hcp Ru (11-24)[1-100] symmetrical tilt grain boundary containing P, 1.55 solute atoms per nm²
functional: DFT (r2SCAN)
remark: this method missed its lab check
lowest segregation energy E<sub>seg</sub>,min with respect to the most stable solute site in bulk Ru (negative if bound): -2.22 eV